1. amorphous InGaZnO4, In atom (bonded to 5 O and 1 H; to 6 O without the defect; 2.09 Å from the defect) at an O vacancy holding one H (charge -1; as H on metal; the missing O was bonded to 3 In and 1 Ga; nearest metals Ga at 2.0 Å, Ga at 2.2 Å, In at 2.3 Å, In at 2.3 Å and In at 2.9 Å): LAK on r²SCAN geometries (remark: such values missed their lab check, which had only other elements; a learned potential made the glass; metals trap two of the electrons, and in HSE06 such forms are almost never as stable as charge +1; includes a lasting rearrangement of the glass) quadrupole coupling C_Q of ¹¹⁵In -125 MHz